At the r2SCAN level, SrSi (strontium monosilicide) in Immm, no. 71 shows a magnetization M of 0.04 Bohr magnetons per atom.